When Ag₂AuSn in Cmcm, no. 63 is calculated with hybrid DFT (HSE06), the N(E) within ~0.4 eV of EF is 0.227 states/eV per atom.
We ran BEEF-vdW on substitutional La on the Sr site (La(Sr)) (site 2 of 2) in Sr₃ScTi₂O₉ in P3̄m1, no. 164 (1 of 6 replaced) and found that its substitutional energy is -2.95 eV.
When Hf2Ti4BiSb in P-1 is calculated with PET-MAD-S 1.6 (machine-learned potential), the Hill shear modulus is 38.63 GPa, the E_VRH is 103.0 GPa, the highest Γ-point phonon frequency of the simulation cell is 278.0 cm^-1, the mixing energy relative to HfTi₂Sb and HfTi₂Bi in the Cmcm structure is 4.943 meV/atom, the Poisson's ratio νH in the Hill approximation is 0.334 and the isotropic aggregate VP is 4.119 km/s.
When a neutral Al-on-Ag antisite defect (Al(Ag)) in Ni₃AgAl₄ in P4/mmm, no. 123 (32-atom supercell) is calculated with hybrid DFT (HSE06), the N(E) within ~0.4 eV of EF is 0.224 states/eV per atom.
We ran DD-RSH-CAM on a neutral S monovacancy (V(S)) (site 1 of 5) in SnPt₄S₁₀ in C2/m, no. 12 (30-atom supercell) and found that its calculated largest eigenvalue gap in the neighborhood of the Fermi level is 0.613 eV and its calculated energy gap between occupied and unoccupied states is 0.613 eV.
When the (100) Zn₃SSeTe surface in Imm2, no. 44 (film thickness 10.1 Å) is calculated with HSEsol, the calculated electronic band gap is 2.33 eV.
We ran PET-OMat-S (machine-learned potential) on substitutional P on the C site (P(C)) in Ti₆GaC in R3̄, no. 148 (1 of 4 replaced) and found that its substitutional energy is 0.86 eV.
When MgZr₆Bi₂ in P6̄2m, no. 189 is calculated with hybrid DFT (HSE06), the N(E) within ~0.2 eV of EF is 0.482 states/eV per atom.
We ran optPBE-vdW on V₄SbSe₈ in F4̄3m, no. 216 and found that its net spin moment is 0.56 μ_B/atom.
When the (100) RbCaSb surface in P4/nmm, no. 129 (film thickness 16.0 Å) is calculated with hybrid DFT (HSE06), the calculated smallest direct gap is 1.775 eV.
We ran DFT (r2SCAN) on Al₃Ga₃S₆Te₂Se in Cm, no. 8 and found that its atomic volume is 24.3 Å^3/atom.
When the (101̄0) AuCu₃Sn₄ surface in P3̄m1, no. 164 (film thickness 3.6 Å) is calculated with SevenNet-l3i5 (machine-learned potential), the surface formation energy is 0.43 J/m2.
We ran TM on the (001) facet of yttrium disulfide (YS₂) in P2₁/c, no. 14 (film thickness 3.9 Å) and found that its electron affinity χ is 3.66 eV.
We ran DFT (PBEsol) on Ba₆Ni₂S₃O₅ in C2, no. 5 and found that its largest on-site spin moment is 1.259 μ_B.
We ran r2SCAN+rVV10 on sodium tin bromide (NaSnBr₃) in Cmc2₁, no. 36 and found that its electron band mass is 0.58 mₑ.
We ran DFT (r2SCAN) on substitutional Li on the Ti site (Li(Ti)) in AlB2-type titanium diboride in P6/mmm, no. 191 (1 of 8 replaced) and found that its N(E) within ~0.4 eV of EF is 0.173 states/eV per atom.